Calculated properties

Crystal & Space group & System & Theory & Remark & Result \\
\hline
ScHfP2 & I41/amd & (110) surface, 3.7 Å film & LDA & doubtful & density of states within about 0.2 eV of the Fermi level 0.512 states/eV per atom \\
ordered SnGe$_{0.5}$Si$_{1.5}$N$_{4}$ & No. 9 & - & r2SCAN & - & electron effective mass 0.38 electron masses \\
In3Ga3P2Sb4 & Cm & Si substituting for In (site 3 of 3), 1 in 9 & r2SCAN & - & density of states within about 0.4 eV of the Fermi level 0.119 states/eV per atom \\
ordered PbSe$_{0.5}$Te$_{0.5}$(100) slab & No. 59 & film thickness 13.3 Å & HSE12 & doubtful: it includes the strain energy of another functional's geometry & surface energy 0.3 J/m² \\
GaAl$_{3}$N$_{3}$P & No. 6 & - & mBJ & - & hole mass (harmonic mean over directions) 0.462 m_e \\
Al$_{3}$Hf$_{12}$Mg & No. 123 & neutral hafnium vacancy (site 2 of 5), supercell of 32 atoms & PBEsol & - & density of states within about 0.4 eV of the Fermi level 0.789 states/eV per atom \\
TiMoCo3Pt3 & P-4m2 & - & PBEsol & - & magnetic moment 0.4 μB per atom \\
Sn$_{2}$Pt$_{4}$LaCa & No. 187 & antimony-on-tin substitution, substituted fraction x = 1/8 & BEEF-vdW & doubtful: it includes the strain energy of another functional's geometry & substitution energy 0.1 eV \\
AgGa4Al3 & C2/m & (010) surface, 5.8 Å film & r2SCAN & doubtful: the cells may differ in a second way, such as a distortion that only some of them made, so their differences needn't come from the stated change & surface energy 0.7 J/m² \\
AlIn$_{4}$N$_{2}$As$_{3}$ & No. 8 & cadmium-on-indium substitution (next to 4 As), substituted fraction x = 1/12 & PBEsol & - & density of states within about 0.4 eV of the Fermi level 0.150 states/eV per atom \\
In$_{3}$Y$_{2}$LaTe$_{6}$ & No. 12 & bismuth-on-tellurium substitution (site 2 of 2), substituted fraction x = 1/18 & PET-OMat-S (machine-learned potential) & - & substitution energy 1.6 eV \\
Mg6InBi5 & P-1 & (010) surface, 19.6 Å film & PBEsol & - & density of states within about 0.2 eV of the Fermi level 0.324 states/eV per atom \\
Zn4S2SeTe & P-4m2 & O substituting for S, 1 in 8 & PBEsol & - & calculated widest gap near the Fermi level 0.459 eV; calculated gap between filled and empty levels 0.459 eV \\
HfSTe & - & two-dimensional crystal & r2SCAN & - & work function 5.0 eV \\
Mo4S3Se3Te2 & Cm & neutral S vacancy (site 3 of 3), 24-atom cell & r²SCAN+D3(BJ) & - & mean outward shift of the defect site's first shell of neighbours -0.034 Å; largest shift of a host atom 0.085 Å \\
Bi$_{4}$Sc$_{5}$Te(100) slab & No. 87 & film thickness 9.3 Å & N12 & - & density of states within about 0.2 eV of the Fermi level 0.425 states/eV per atom \\